Calculated properties

hexagonal ordered Ta<sub>0.5</sub>Nb<sub>0.5</sub>Co<sub>2</sub> (P-6m2, no. 187) by MACE-MPA-0 (machine-learned potential) => mean atomic volume 12.8 Å³/atom
monoclinic SnGeSSe (Pm, no. 6), +1% equibiaxial strain in (001) by rev-vdW-DF2 => mean atomic volume 24.5 Å³/atom
V2O5 (I4/mmm), on the lattice of Ta2O5 by DFT-PBEsol => density of states N(E) averaged over approximately E<sub>F</sub> ± 0.2 eV 0.396 states/eV per atom
HfZrVSe<sub>6</sub>, 2D sheet, biaxial in-plane strain ε = +1% by PW91 (remark: doubtful) => work function φ 5.52 eV
orthorhombic Mg<sub>3</sub>Hf<sub>2</sub>O<sub>7</sub> (Cmc2<sub>1</sub>, no. 36), (001) plane strained biaxially by +4.5%, remaining dimensions unchanged by DFT-PBEsol => hole effective mass (harmonic mean over directions) 0.895 m₀, strain-induced change in total energy 44.33 meV/atom, direction-averaged in-plane stress σ<sub>ip</sub> (positive for tension) 13.60 GPa
InTe-II, uniaxial strain ∥ [001]: -1% by PET-OMat-S (machine-learned potential) => strain-induced change in total energy 0.485 meV/atom, σ (uniaxial, tension positive) -0.528 GPa
trigonal Ge<sub>7</sub>C (P3m1, no. 156) by MACE-MPA-0 (machine-learned potential) => bulk elastic modulus 66 GPa
rhombohedral ordered MgS<sub>0.5</sub>Se<sub>0.5</sub> (R-3m, no. 166), +2.4% equibiaxial strain in (11-20) by HSE06@PBE => computed lowest direct bandgap 3.366 eV